DFT results

Compound & Space group & Functional & Result \\
\hline
ordered inverse spinel Mg$_2$TiO$_4$ & - & r²SCAN+U & computed E$_{gap}$ 4.10 eV \\
Sm$_3$Er$_2$Pt$_2$Pb & I-42m, tetragonal & DFT-r2SCAN & average volume per atom 26.4 A^3/atom \\
Zr$_2$IrAl$_3$ & P6$_3$/mmc, hexagonal & DFT-r2SCAN & maximum atomic magnetic moment μ$_{max}$ 0.38 μ_B; J$_s$ 0.16 T; abs((N_↑ − N_↓)/(N_↑ + N_↓)) at E$_F$ 31 %; energy of the lowest non-ferromagnetic order relative to the ferromagnetic state 16 meV per magnetic atom \\
Nb$_2$Mo$_2$MnBeAlSi & P4/mbm, tetragonal & DFT-r2SCAN & net magnetization 0.00 Bohr magnetons per atom \\
SrMgPt & P4/nmm, tetragonal & DFT-r2SCAN & ΔE$_f$ -0.80 eV atom⁻¹ \\
ZrSn$_3$O$_8$ & P2$_1$2$_1$2, orthorhombic & the RPA on the rivals' mixture (on r²SCAN's orbitals) & RPA energy relative to competing phases 38 meV per atom \\
Ca$_3$Cd$_7$(OH)$_{10}$Cl$_{10}$ & P2/m, monoclinic & DD-RSH-CAM & computed band gap energy E$_g$ from DD-RSH-CAM 4.40 eV \\
antiperovskite Ba$_3$SnO & - & r²SCAN+rVV10 & ΔE$_f$ -1.67 eV atom⁻¹ \\